crystal & space group & method & remark & harmonic average of the effective mass of holes over crystal directions [m₀] \\
\hline
Ga5AlN6 & Cmmm & r2SCAN & doubtful & 0.640 \\